Computed values

MnFeB8 (P2/m) by PET-OMat-S (machine-learned potential) -> G_VRH 185.0 GPa, Hill-averaged Young's modulus 447.6 GPa, Poisson's ratio from the Hill-averaged bulk and shear moduli 0.210, longitudinal sound velocity v_l (polycrystalline) 10.52 km/s, transverse sound velocity v_t of the polycrystalline aggregate 6.375 km/s, Debye temperature from elastic constants 1086 K
orthorhombic ordered VSi0.5Ge0.5 (No. 47) by PET-OMAD-S (machine-learned potential) -> G_VRH 73.87 GPa, Hill-averaged Young's modulus 193.6 GPa, Poisson's ratio from the Hill-averaged bulk and shear moduli 0.311, longitudinal sound velocity v_l (polycrystalline) 6.516 km/s, transverse sound velocity v_t of the polycrystalline aggregate 3.415 km/s, Debye temperature from elastic constants 480.2 K
tetragonal PbHgSe2 (No. 123) by PET-OMat-S (machine-learned potential) -> G_VRH 19.88 GPa, Hill-averaged Young's modulus 52.28 GPa, elastic tensor component C11 73.71 GPa, elastic tensor component C12 44.05 GPa, elastic tensor component C13 24.61 GPa, elastic tensor component C33 90.22 GPa
monoclinic Ir3Ni3Ge2Si2 (No. 8) by PET-OMat-S (machine-learned potential) -> G_VRH 39.43 GPa, Hill-averaged Young's modulus 110.6 GPa, Poisson's ratio from the Hill-averaged bulk and shear moduli 0.402, longitudinal sound velocity v_l (polycrystalline) 4.662 km/s, transverse sound velocity v_t of the polycrystalline aggregate 1.887 km/s, Debye temperature from elastic constants 262.0 K
monoclinic sodium hydrogen selenide (No. 11) by BEEF-vdW -> G_VRH 8.30 GPa, Hill-averaged Young's modulus 21.65 GPa, Poisson's ratio from the Hill-averaged bulk and shear moduli 0.304, longitudinal sound velocity v_l (polycrystalline) 3.229 km/s, transverse sound velocity v_t of the polycrystalline aggregate 1.714 km/s
monoclinic Sr3CuTiO6 (No. 15) by PET-OMat-S (machine-learned potential) -> G_VRH 52.55 GPa, Hill-averaged Young's modulus 133.1 GPa, Poisson's ratio from the Hill-averaged bulk and shear moduli 0.267, longitudinal sound velocity v_l (polycrystalline) 5.722 km/s, transverse sound velocity v_t of the polycrystalline aggregate 3.228 km/s, Debye temperature from elastic constants 442.8 K
tetragonal Ta2CrCo (No. 123) by PET-OMat-S (machine-learned potential) -> G_VRH 72.40 GPa, Hill-averaged Young's modulus 194.9 GPa, elastic tensor component C11 330.0 GPa, elastic tensor component C12 160.5 GPa, elastic tensor component C13 144.5 GPa, elastic tensor component C33 338.6 GPa
trigonal HfMoNb (No. 156) by PET-OMAD-S (machine-learned potential) -> G_VRH 46.05 GPa, Hill-averaged Young's modulus 125.5 GPa, energy per atom referenced to the P4/nmm structure 43.26 meV/atom, Poisson's ratio from the Hill-averaged bulk and shear moduli 0.362, longitudinal sound velocity v_l (polycrystalline) 4.310 km/s, transverse sound velocity v_t of the polycrystalline aggregate 2.004 km/s
tetragonal metallic lead (No. 139) by CHGNet 0.3.0 (machine-learned potential) (remark: doubtful) -> G_VRH 2.59 GPa, Hill-averaged Young's modulus 7.53 GPa, Poisson's ratio from the Hill-averaged bulk and shear moduli 0.452, longitudinal sound velocity v_l (polycrystalline) 1.669 km/s, transverse sound velocity v_t of the polycrystalline aggregate 0.492 km/s, Debye temperature from elastic constants 52.52 K [lab value: Pb (Fm-3m): shear modulus = 5.5 GPa (293 K), Young's modulus = 16 GPa (thin rod), Poisson's ratio = 0.43 (isotropic), longitudinal speed of sound = 1960 m/s (bulk material); Pb (fcc, Fm-3m): transverse speed of sound = 710 m/s (293 K); Pb (phase not stated): Debye temperature = 88 K (14 to 573 K, calorimetric, heat capacity Debye fit)]
Ag2ZnSiSe2Te2 (C2) by PET-OMAD-S+D3(BJ) (machine-learned potential) -> G_VRH 15.74 GPa, Hill-averaged Young's modulus 43.13 GPa, Poisson's ratio from the Hill-averaged bulk and shear moduli 0.370, longitudinal sound velocity v_l (polycrystalline) 3.582 km/s, transverse sound velocity v_t of the polycrystalline aggregate 1.626 km/s, Debye temperature from elastic constants 186.2 K
cubic ordered MgCd0.25Hg0.75LaIn (No. 215), constrained to the Mg4La4Zn3CdIn4 lattice by PET-OMat-S (machine-learned potential) -> G_VRH 20.75 GPa, Hill-averaged Young's modulus 55.96 GPa, elastic tensor component C11 82.58 GPa, elastic tensor component C12 50.85 GPa, elastic tensor component C44 24.84 GPa, Poisson's ratio from the Hill-averaged bulk and shear moduli 0.348
tetragonal Li2MgSnSe4 (No. 82) by MACE-MPA-0 (machine-learned potential) -> G_VRH 13.71 GPa, Hill-averaged Young's modulus 35.17 GPa, elastic tensor component C11 35.78 GPa, elastic tensor component C12 18.79 GPa, elastic tensor component C13 23.49 GPa, elastic tensor component C33 42.41 GPa